Crystal, Space group, Case, Functional, Calculated VBM–CBM gap [eV]
Sc2Se2SnTe2, P1, -, r²SCAN, 0.24
Br2La2Sn, R-3m, (0001)-plane biaxial strain: -2%, HSE12, 0.52